tetradymite-type Sb2Te2S (space group R-3m) | r2SCAN+rVV10 | phonon mean free path at which the normalized cumulative κL reaches 0.5 (BTE with r2SCAN, T = 300 K): 15.5 nm | τ_4ph⁻¹/τ_tot⁻¹ for heat-carrying modes (r2SCAN-BTE, T = 300 K): 14.1 %
ScOsB2 (scandium osmium boride) (space group Pnma) | r2SCAN meta-GGA | computed band-gap energy: 0.0 eV [experiment: band gap = 0 eV (B2LuRu type, a metal, no gap)]